Calculated properties

monoclinic ZrO2 in P21/c, Cl on O's site next to N on O's site, charge +1, spin 1/2, on the O site with 3 Zr at a mean 2.09 Å and the O site with 3 Zr at a mean 2.09 Å, about C1 symmetry, nucleus: O with 3 Zr at 2.04 to 2.22 Å, 2.77 Å from the atom with the most spin
functional: HSE06
remark: this charge is never the stable one
principal ¹⁷O hyperfine value (smallest in size): -4.78 MHz
principal ¹⁷O hyperfine value (middle in size): -5.05 MHz
principal ¹⁷O hyperfine value (largest in size): -20.6 MHz
core-polarization part of the isotropic ¹⁷O hyperfine coupling: 4.19 MHz

monoclinic HfO2 in P21/c, Ca on Hf's site next to N on O's site, charge -2, spin 1/2, on the O site with 4 Hf at a mean 2.20 Å, about C1 symmetry, nucleus: O with 3 Hf at 2.11 to 2.16 Å and 1 Ca at 2.28 Å, 2.76 Å from the atom with the most spin
functional: HSE06
principal ¹⁷O hyperfine value (smallest in size): -5.32 MHz
principal ¹⁷O hyperfine value (middle in size): -5.45 MHz
principal ¹⁷O hyperfine value (largest in size): -16.7 MHz
core-polarization part of the isotropic ¹⁷O hyperfine coupling: 2.77 MHz

cassiterite (SnO2), C on the O site, charge +3, spin 1/2, about C1 symmetry, nucleus: O with 3 Sn at 2.04 to 2.06 Å, 2.67 Å from the atom with the most spin
functional: HSE06
remark: this charge is never the stable one; a lower, rearranged state exists
principal ¹⁷O hyperfine value (smallest in size): -11.2 MHz
principal ¹⁷O hyperfine value (middle in size): -11.8 MHz
principal ¹⁷O hyperfine value (largest in size): -36.9 MHz
core-polarization part of the isotropic ¹⁷O hyperfine coupling: 6.58 MHz

antiferrodistortive SrTiO3, Hg on the Ti site, charge -1, spin 1/2, about C1 symmetry, nucleus: O with 1 Ti at 1.76 Å, 1 Hg at 2.26 Å and 3 Sr at 2.48 to 2.88 Å, 2.26 Å from the atom with the most spin
functional: HSE06
remark: this charge is never the stable one; some of the distortion may be the host's own
principal ¹⁷O hyperfine value (smallest in size): 8.98 MHz
principal ¹⁷O hyperfine value (middle in size): 9.14 MHz
principal ¹⁷O hyperfine value (largest in size): 10.4 MHz
core-polarization part of the isotropic ¹⁷O hyperfine coupling: -0.56 MHz

corundum (Al2O3), Na on the Al site, charge +1, spin 3/2, about C3 symmetry, nucleus: O with 4 Al at 1.87 to 2.03 Å, 2.17 Å from the atom with the most spin, mean of 3 alike
functional: HSE06
remark: the ground state is unsure
principal ¹⁷O hyperfine value (smallest in size): -0.68 MHz
principal ¹⁷O hyperfine value (middle in size): -0.76 MHz
principal ¹⁷O hyperfine value (largest in size): -51.6 MHz
core-polarization part of the isotropic ¹⁷O hyperfine coupling: 14.1 MHz

zircon (ZrSiO4), La on the Zr site adjacent to F on the O site, charge +1, spin 1/2, about C1 symmetry, nucleus: O with 1 Si at 1.65 Å and 1 Zr at 2.11 Å, with the most spin
functional: HSE06
remark: the defect's images may have set the spin's place
principal ¹⁷O hyperfine value (smallest in size): 30.9 MHz
principal ¹⁷O hyperfine value (middle in size): 31.9 MHz
principal ¹⁷O hyperfine value (largest in size): -238 MHz
core-polarization part of the isotropic ¹⁷O hyperfine coupling: 76.0 MHz

quartz (SiO2) in P3221, Hf on the Si site adjacent to Hf on the Si site, charge -1, spin 1/2, about C1 symmetry, nucleus: O with 2 Hf at 1.93 to 1.97 Å, 1.97 Å from the atom with the most spin
functional: HSE06
principal ¹⁷O hyperfine value (smallest in size): 1.56 MHz
principal ¹⁷O hyperfine value (middle in size): 4.29 MHz
principal ¹⁷O hyperfine value (largest in size): -30.9 MHz
core-polarization part of the isotropic ¹⁷O hyperfine coupling: 6.71 MHz

bixbyite In2O3 in Ia-3, Ga on In's site next to Mo on In's site, charge +2, spin 1/2, on the In site with 6 O at a mean 2.19 Å and the In site with 6 O at a mean 2.19 Å, about C1 symmetry, nucleus: O with 1 Mo at 1.95 Å and 3 In at 2.29 to 2.32 Å, 1.95 Å from the atom with the most spin
functional: HSE06
principal ¹⁷O hyperfine value (smallest in size): 3.82 MHz
principal ¹⁷O hyperfine value (middle in size): 5.32 MHz
principal ¹⁷O hyperfine value (largest in size): -18.8 MHz
core-polarization part of the isotropic ¹⁷O hyperfine coupling: 4.22 MHz